First-principles data

cubic BN (F-43m) doped with Si on 6.25% of the N sites (5.3×10²¹ cm⁻³), periodic array of neutral dopants, at the undoped r2SCAN lattice, site symmetry -43m, no spin-orbit coupling; TASK on r2SCAN geometries (remark: not checked against measurements; another form is close in energy, and other methods may prefer it; its carriers are neither clearly free nor bound; the valence band edge is ill-defined); calculated mean position of the majority-spin Si p level in the band gap with respect to the valence band top: 1.28 eV; calculated bottom of the majority-spin Si p level in the gap above the valence band edge: 0.96 eV; calculated upper band edge of the in-gap Si p level (majority spin) above the VB edge: 1.62 eV; in-gap Si p-level filling (majority spin): 100 %; localisation on Si of the majority-spin Si p defect level in the gap: 28 %